Calculated properties

CuTaF<sub>6</sub> (space group R-3), electrons in the conduction band
functional: r²SCAN with spin–orbit coupling
remark: The undoped crystal's own electrons and holes change the coefficient by 10 μV/K or more up to 10¹⁹ per cm³ at 900 K, and the second set's often at heavier doping and lower temperature too. Those values, of which some even have their sign reversed, hang on the gap, and on giving electrons and holes the same relaxation time. r2SCAN usually makes a gap too narrow. HSE06 gives these bands a gap of 2.69 eV; The electrons are so heavy that they may hop rather than move in bands, which the calculation assumes
600 K Seebeck coefficient when doped to 1e+18 carriers per cubic centimeter: -873 μV/K
600 K Seebeck coefficient when doped to 1e+19 carriers per cubic centimeter: -682 μV/K
600 K Seebeck coefficient when doped to 1e+20 carriers per cubic centimeter: -483 μV/K
600 K Seebeck coefficient when doped to 1e+21 carriers per cubic centimeter: -284 μV/K

CsTbCdTe<sub>3</sub> (space group Cmcm)
functional: r²SCAN+rVV10
remark: without LO-TO splitting
top zone-centre optical mode: 168 cm⁻¹